Formula & Symmetry & Theory & Remark & Energy of mixing from HfB2 and HfAl2 in the P6/mmm structure [meV/atom] \\
\hline
rhombohedral Al$_{2}$Hf$_{3}$B$_{4}$ & R32 & r2SCAN & doubtful: the cell and its end members may not have kept one structure & 280.1 \\